When DyPd2Sn (space group Fm-3m, no. 225) is calculated with r²SCAN, the states at the Fermi level per eV per atom of its element (Dy 5d) is 0.54, the states at the Fermi level per eV per atom of its element (Pd 4d) is 0.29, the states at the Fermi level per eV per atom of its element (Sn 5s) is 0.031 and the states at the Fermi level per eV per atom of its element (Sn 5p) is 0.57.
We ran r²SCAN on ordered Cu3Sn0.5Ge0.5 (space group Pmm2, no. 25) and found that its states at the Fermi level per eV per atom of its element (Cu 3d) is 0.091, its states at the Fermi level per eV per atom of its element (Sn 5s) is 0.059, its states at the Fermi level per eV per atom of its element (Sn 5p) is 0.43, its states at the Fermi level per eV per atom of its element (Ge 4s) is 0.058 and its states at the Fermi level per eV per atom of its element (Ge 4p) is 0.42.
We ran r²SCAN on Co2TaGa (space group P6_3/mmc, no. 194) and found that its states at the Fermi level per eV per atom of its element (Co 3d) is 0.30, its states at the Fermi level per eV per atom of its element (Ta 5d) is 0.31, its states at the Fermi level per eV per atom of its element (Ga 4s) is 0.008 and its states at the Fermi level per eV per atom of its element (Ga 4p) is 0.13.
When LaMnCo2 (space group R-3m, no. 166) is calculated with r²SCAN, the states at the Fermi level per eV per atom of its element (La 5d) is 1.33, the states at the Fermi level per eV per atom of its element (La 4f) is 0.10, the states at the Fermi level per eV per atom of its element (Mn 3d) is 0.93 and the states at the Fermi level per eV per atom of its element (Co 3d) is 0.85.
We ran r²SCAN on U2SnN2 (space group I4/mmm, no. 139) and found that its states at the Fermi level per eV per atom of its element (U 6d) is 0.19, its states at the Fermi level per eV per atom of its element (U 5f) is 1.84, its states at the Fermi level per eV per atom of its element (Sn 5s) is 0.011, its states at the Fermi level per eV per atom of its element (Sn 5p) is 0.31 and its states at the Fermi level per eV per atom of its element (N 2p) is 0.027.
We ran r²SCAN on Fe2Rh3Pt4 (space group C2/m, no. 12) and found that its states at the Fermi level per eV per atom of its element (Fe 3d) is 0.50, its states at the Fermi level per eV per atom of its element (Rh 4d) is 1.32 and its states at the Fermi level per eV per atom of its element (Pt 5d) is 0.63.
When HfZrBiSb (space group P-3m1, no. 164) is calculated with r2SCAN+rVV10, the states at the Fermi level per eV per atom of its element (Hf 5d) is 0.64, the states at the Fermi level per eV per atom of its element (Zr 4d) is 0.63, the states at the Fermi level per eV per atom of its element (Bi 6s) is 0.004, the states at the Fermi level per eV per atom of its element (Bi 6p) is 0.043, the states at the Fermi level per eV per atom of its element (Sb 5s) is 0.001 and the states at the Fermi level per eV per atom of its element (Sb 5p) is 0.030.
When Sc2Se (space group Cmcm, no. 63) is calculated with r²SCAN, the states at the Fermi level per eV per atom of its element (Sc 3d) is 0.97 and the states at the Fermi level per eV per atom of its element (Se 4p) is 0.074.